DFT results

phenacite-type Ge3N4, neutral V_N defect (site 1 of 2), 28-atom supercell by DFT (PBEsol) → mean outward relaxation of the nearest neighbours around the defect -0.116 Å, max. displacement of host atoms 0.118 Å
Li3Pb (Fm-3m), neutral Li vacancy (next to 4 Li and 4 Pb), 32-atom cell by r2SCAN meta-GGA → mean outward relaxation of the nearest neighbours around the defect -0.127 Å, max. displacement of host atoms 0.214 Å
zinc-blende GeC, neutral V_C defect, 32-atom supercell by r2SCAN meta-GGA → mean outward relaxation of the nearest neighbours around the defect -0.042 Å, max. displacement of host atoms 0.042 Å
ordered Ta0.75Nb0.25N (No. 35), neutral V_Ta defect (site 1 of 2), 32-atom supercell by DFT (PBE) → mean outward relaxation of the nearest neighbours around the defect 0.110 Å, max. displacement of host atoms 0.143 Å
LaSi2TaO8 (No. 119), neutral V_Si defect (site 1 of 2), 36-atom supercell by DFT (PBEsol) → mean outward relaxation of the nearest neighbours around the defect -0.223 Å, max. displacement of host atoms 0.529 Å
MoSSe (No. 187), neutral V_S defect, 24-atom supercell by r²SCAN+rVV10 → mean outward relaxation of the nearest neighbours around the defect -0.018 Å, max. displacement of host atoms 0.060 Å
AlGaInAs3 (No. 44), neutral V_As defect (next to 2 Al and 2 In), 30-atom supercell by DFT (PBEsol) → mean outward relaxation of the nearest neighbours around the defect -0.276 Å, max. displacement of host atoms 0.571 Å
ScGaN2 (P3m1), neutral Sc vacancy, 36-atom cell by r2SCAN meta-GGA → mean outward relaxation of the nearest neighbours around the defect 0.053 Å, max. displacement of host atoms 0.230 Å
3R-In2ZnS4, neutral V_S defect (next to 3 In and 1 Zn), 28-atom supercell by r²SCAN+D3(BJ) → mean outward relaxation of the nearest neighbours around the defect -0.052 Å, max. displacement of host atoms 1.461 Å
Nb2TaCN2 (No. 187), neutral Nb_Ta defect, (0001) biaxial strain ε = +1.5% (indexed on the ordered crystal's axes), 24 atoms per cell by DFT (PBEsol) → mean outward relaxation of the nearest neighbours around the defect 0.011 Å, max. displacement of host atoms 0.012 Å
2H-MoS2 (P63/mmc), neutral Mo-on-S antisite, 24-atom cell by r²SCAN+rVV10 → mean outward relaxation of the nearest neighbours around the defect -0.044 Å, max. displacement of host atoms 0.070 Å
AlGaMgO4 (No. 74), neutral V_O defect (next to 1 Al, 2 Ga and 1 Mg), 28-atom supercell by DFT (PBEsol) → mean outward relaxation of the nearest neighbours around the defect -0.060 Å, max. displacement of host atoms 0.139 Å
LaBiGa2O6 (R3), neutral Bi-on-Ga antisite (site 1 of 2), 30-atom cell by DFT (PBE) → mean outward relaxation of the nearest neighbours around the defect 0.173 Å, max. displacement of host atoms 0.998 Å
double perovskite Sr2AlTaO6 (Fm-3m), neutral Sr vacancy, 40-atom cell by DFT (PBE) → mean outward relaxation of the nearest neighbours around the defect 0.066 Å, max. displacement of host atoms 0.076 Å
chlorargyrite (AgCl), neutral V_Ag defect, 32-atom supercell by DFT (PBE) → mean outward relaxation of the nearest neighbours around the defect 0.118 Å, max. displacement of host atoms 0.118 Å
NbSiC2 (No. 156), neutral V_Si defect (site 2 of 2), 32-atom supercell by DFT (PBEsol) → mean outward relaxation of the nearest neighbours around the defect 0.297 Å, max. displacement of host atoms 0.304 Å
ordered Sn0.25Si0.75 (No. 160), neutral V_Sn defect, 28-atom supercell by r2SCAN meta-GGA → mean outward relaxation of the nearest neighbours around the defect -0.495 Å, max. displacement of host atoms 0.685 Å
Hg2Cd3S3Se2 (No. 160), neutral Hg_Se defect (next to 4 Hg), 40-atom supercell by r2SCAN meta-GGA → mean outward relaxation of the nearest neighbours around the defect 0.138 Å, max. displacement of host atoms 0.557 Å
α-Cs3Sb2Cl9 (No. 150), neutral V_Cs defect (site 2 of 2), 28-atom supercell by DFT (PBE) → mean outward relaxation of the nearest neighbours around the defect -0.015 Å, max. displacement of host atoms 0.138 Å
Mg8S7Se (P3m1), neutral S vacancy (site 6 of 7), 48-atom cell by DFT (PBEsol) → mean outward relaxation of the nearest neighbours around the defect -0.222 Å, max. displacement of host atoms 0.307 Å
SnSSe (No. 160), neutral Se_Sn defect (site 2 of 2), 24-atom supercell by DFT (PBEsol) → mean outward relaxation of the nearest neighbours around the defect -0.039 Å, max. displacement of host atoms 0.058 Å
CsBrF4 (No. 71), neutral V_F defect (site 1 of 3), 24-atom supercell by DFT (PBEsol) → mean outward relaxation of the nearest neighbours around the defect -0.135 Å, max. displacement of host atoms 0.175 Å
Al3In3Sc2N8 (No. 35), neutral In_Sc defect (site 1 of 2), 32-atom supercell by DFT (PBE) → mean outward relaxation of the nearest neighbours around the defect 0.067 Å, max. displacement of host atoms 0.073 Å
ordered InP0.5Sb0.5 (No. 160), neutral P_In defect (next to 3 P and 1 Sb), 28-atom supercell by DFT (PBEsol) → mean outward relaxation of the nearest neighbours around the defect -0.117 Å, max. displacement of host atoms 0.245 Å
cinnabar-type HgSe, neutral V_Hg defect, 24-atom supercell by DFT (PBEsol) → mean outward relaxation of the nearest neighbours around the defect 0.121 Å, max. displacement of host atoms 0.310 Å
HfSiO4 (No. 216), neutral V_Hf defect, 24-atom supercell by DFT (PBEsol) → mean outward relaxation of the nearest neighbours around the defect 0.173 Å, max. displacement of host atoms 0.820 Å
Ga2AlAs3 (P3m1), neutral As vacancy (next to 1 Al and 3 Ga), 24-atom cell by DFT (PBE) → mean outward relaxation of the nearest neighbours around the defect -0.172 Å, max. displacement of host atoms 0.425 Å
YB6 (No. 221), neutral V_Y defect, 28-atom supercell by r2SCAN meta-GGA → mean outward relaxation of the nearest neighbours around the defect -0.011 Å, max. displacement of host atoms 0.013 Å
SC16 GaAs (No. 205), neutral V_As defect, 32-atom supercell by DFT (PBEsol) → mean outward relaxation of the nearest neighbours around the defect -0.352 Å, max. displacement of host atoms 0.950 Å
InAlCdTe4 (No. 82), neutral V_Cd defect, 35-atom supercell by r2SCAN meta-GGA → mean outward relaxation of the nearest neighbours around the defect -0.270 Å, max. displacement of host atoms 0.297 Å
Na3VO4 (I-42m), neutral O vacancy, 32-atom cell by DFT (PBEsol) → mean outward relaxation of the nearest neighbours around the defect 0.199 Å, max. displacement of host atoms 0.201 Å
ordered Si0.5Ge2.5N4 (No. 6), neutral V_N defect (site 3 of 8), 28-atom supercell by DFT (PBEsol) → mean outward relaxation of the nearest neighbours around the defect -0.125 Å, max. displacement of host atoms 0.173 Å